a-InGaZnO4 (low density, 5.53 g/cc), Zn atom (bonded to 4 O; 4.00 Å from the defect) at an O vacancy holding one H (charge +1; as H on metal; the missing O was bonded to 1 In, 1 Ga and 1 Zn; nearest metals Ga at 1.7 Å, Zn at 2.0 Å, In at 2.3 Å, Ga at 2.8 Å and Ga at 3.3 Å) / DFT (r2SCAN) (remark: such values missed their lab check; a learned potential made the glass; includes a lasting rearrangement of the glass) / ⁶⁷Zn quadrupolar coupling constant C_Q: 40.1 MHz / EFG tensor asymmetry: 0.22